1. La2Si2O7 (amorphous), one Kr atom, one amorphous cell, at the diffusion path's bottleneck, nearest atom 1.98 Å from its center in the gas-free matrix, minimum penetrant–matrix distance Kr–O 2.78 Å: r2SCAN+rVV10 (remark: not checked against measurements; a learned potential made the glass; bonds of the glass change; the gas only turns or shifts at the saddle; a lower path may be missing; counted from a lower form of the glass) E_a for diffusion (highest transition state on the easiest route through the glass vs. the most stable site) 3.03 eV
2. gaseous HfMe(NMe2), name: (dimethylamido)(methyl)hafnium: binary-encounter-Bethe (BEB) theory on G0W0 levels//ωB97X-D3(BJ) (remark: not checked against measurements; the spin-orbit correction may lower a closed shell slightly too much) σ_ion (total, electron impact, 50 eV) 18.2 Å², σ_ion (total, electron impact, 70 eV) 18.5 Å², σ_ion (total, electron impact, 100 eV) 17.5 Å², σ_ion (total, electron impact, 200 eV) 13.5 Å², σ_ion (total, electron impact, 500 eV) 7.72 Å², σ_ion (total, electron impact, 1000 eV) 4.64 Å²
3. C (Fd-3m), Hg on C's site, charge 0, spin 1, about C2v symmetry, nucleus: Hg with 4 C at 1.91 to 1.96 Å, part of the defect, 1.96 Å from the atom with the most spin: r2SCAN on HSE06 geometries Voronoi spin population of the atom 0.274 electrons
4. Be/Zr co-doped zinc-blende GaN (8.33% Be and 8.33% Zr, as fractions of cation sites), fully relaxed, single Ga40Be4Zr4N48 SQS: r2SCAN+rVV10 Ga effective coordination number 4.0, mean Ga bond length 1.947 angstrom, Zr effective coordination number 4.0, mean Zr bond length 2.052 angstrom, Be effective coordination number 3.9, mean Be bond length 1.821 angstrom
5. amorphous GaZnO_x (Ga/Zn = 1/1), Zn atom (bonded to 4 O; 3.65 Å from the defect) (the higher in coupling of 2 such) at interstitial H (charge +1; as a hydroxyl; nearest metals Ga at 2.4 Å, Zn at 2.4 Å, Ga at 3.0 Å, Zn at 3.1 Å and Zn at 3.5 Å): r2SCAN meta-GGA (remark: such values missed their lab check; a learned potential made the glass) ⁶⁷Zn NQCC (C_Q) 16.0 MHz, EFG asymmetry parameter η 0.22
6. Ti3AlC(001)/monoclinic HfO2(001)/Ti3AlC(001), C atom (bonded to 1 Si at 1.99 Å and 5 Ti at 2.01 to 2.10 Å; bonded to the added Si; 2.0 Å into the electrode from the electrode's outer plane) at Si on Ti's site (in the electrode's outer plane) in a stack: PBEsol ΔSCF on r2SCAN geometries (remark: atoms' shifts narrowly missed their lab check; one small model of the interface; atoms move off their sites; the stack's own moments are left out) C 1s BE (vs. E_F, calibrated to one measured line) 282.63 eV, C 1s XPS peak shift on the binding-energy scale, measured from the mean position inside the defect-free electrode 0.28 eV, initial-state contribution to the C 1s core-level shift relative to the mean line position inside the electrode without the defect 0.31 eV, final-state contribution to the C 1s core-level shift relative to the mean line inside the electrode without the defect -0.03 eV
7. the gas-phase reaction Mo(MeCp)(CO)(NO) + SiF(OH)(OSiH3)2 → MoH(OSiF(OSiH3)2)(MeCp)(CO)(NO), second reactant: a molecular model of a silanol beside a fluoride; surface modeled: silica: transition-state theory with Eckart tunneling on PBE0-D3(BJ)//ωB97X-D3(BJ) (remark: not checked against measurements; overstated, as the saddle lies below the reactants) log10 of the high-pressure-limit rate constant (cm³ molecule⁻¹ s⁻¹) at 100 °C -12.5, log10 of the high-pressure-limit rate constant (cm³ molecule⁻¹ s⁻¹) at 200 °C -13.6, log10 of the high-pressure-limit rate constant (cm³ molecule⁻¹ s⁻¹) at 300 °C -14.3, log10 of the high-pressure-limit rate constant (cm³ molecule⁻¹ s⁻¹) at 400 °C -14.8
8. amorphous In-Ga oxide (In:Ga = 2:1), O atom (bonded to 2 In and 1 Ga at 1.84 to 2.57 Å), defect-free, quenched sample 8: HSE06 on r2SCAN geometries (remark: such values missed their lab check; a learned potential made the glass) C_Q (e²qQ/h) of ¹⁷O 4.65 MHz
9. θ-Al2O3 (C2/m), Hf substitutional on Al complexed with a vacancy on the Al sublattice, charge 0, spin 1, on the Al site with 4 O at a mean 1.77 Å and the Al site with 4 O at a mean 1.77 Å, about Cs symmetry, nucleus: Al with 6 O at 1.86 to 2.02 Å, 1.89 Å from the atom with the most spin, mean of 2 alike: r2SCAN on HSE06 geometries (remark: the ground state is unsure) quadrupole coupling constant C_Q(²⁷Al) 2.68 MHz, Voronoi spin population of the atom -0.006 electrons
10. fluorinated rutile SnO2(110) (9.3 F/nm²), top Sn atom (originally bonded to 5 O and 1 F) carrying 1 C2H5 (the surface has 1 F fewer), 1.29 nm² surface cell: r2SCAN+rVV10 (remark: a state may be metastable; sensitive to the slab's thickness) atoms-in-molecules (AIM) Bader charge of Sn 2.26 e, total Bader charge of the ligands -0.11 e, outward displacement Δz of the tin atom 0.14 angstrom, shortest Sn-surface bond distance, d_min 2.14 angstrom, no. of Sn-surface bonds left 5
11. wurtzite GaN (P63mc), Mn substitutional on Ga complexed with a vacancy on the Ga sublattice, charge +2, spin 5/2, about Cs symmetry, nucleus: Ga with 4 N at 1.93 to 1.94 Å, 4.53 Å from the atom with the most spin, mean of 2 alike: DD-PBE0 on HSE06 geometries (remark: a state with opposed spins is lower; the ground state is unsure) C_Q(⁶⁹Ga) 9.90 MHz, Voronoi spin population of the atom -0.003 electrons
12. Si3N4 on polar Al0.25Ga0.75N surfaces, N atom (bonded to 4 Si at 1.69 to 1.85 Å; 4.3 Å from the defect's centre; 3.4 Å into the amorphous Si3N4 from the interface at the N face (000-1) of Al0.25Ga0.75N) at an N vacancy (charge +3; 0.8 Å into the Al0.25Ga0.75N from the interface at the N face (000-1) of Al0.25Ga0.75N) in a stack: HSE06 hybrid DFT (remark: one small model of the interface) ground-state IAO charge of N -1.10 e
13. (001) SnF4, reaction SnH3* + F* + SiH4(g) → SnH4* + SiH3F(g) at a top Sn atom (originally bonded to 6 F), 1.65 nm² surface cell: r2SCAN+rVV10 (remark: not checked against measurements; a state may be metastable) reaction energy for uptake of the ligand 0.12 eV
14. a-SiO2 surface at a coverage of 4.1 OH/nm², band of the symmetric N-C stretch of CH3 bonded to N (mixed with the rock of CH3 bonded to N; Si-N stretch of N bonded to two C and Si; the higher in wavenumber of 2 such; one mode per cell) at the reacting site after the step O-H* + SiMe2(NMe2)2 → O-SiMe(NMe2)2* + CH4, cell area 1.5 nm²: r2SCAN+rVV10 (remark: one small patch, and a learned potential made the glass; the product may have lower forms) mean bond distance of the stretching bonds 1.452 angstrom, longitudinal Cartesian force constant between the bonded atoms 20.9 eV/Å², weight of the assigned motion in the band 44 %
15. vacuum-separated Hf0.5Zr0.5O2 (001) slab containing 6 cation planes and constructed from the antipolar orthorhombic structure (space group Pbca), indexed on a 10.0 × 5.2 × 5.1 Å cell, Hf and Zr in alternate planes, bare, doped with 1 Ti for Hf per 53 Å² cell, dopants in the second cation layer: r2SCAN on r2SCAN+rVV10 geometries (remark: not checked against measurements; includes a lasting rearrangement of the host) solution energy E_sol referenced to rutile-phase TiO2 and monoclinic HfO2 0.263 eV per Ti, E_vac offset change vs. undoped film (dopant-side face − far face) 0.77 eV
16. P63mc 4H-SiC with 2.78% Be occupancy of the C sublattice (1.3×10²¹ cm⁻³), neutral dopants periodically arranged on quasi-cubic sites (4 Si neighbors, symmetry 3m), undoped lattice constants from r2SCAN, SOC omitted: r2SCAN meta-GGA (remark: not checked against measurements; another form is close in energy, and other methods may prefer it; one dopant per cell can't show mixed charge states) host-band free-carrier density normalised to the dopant density 0.00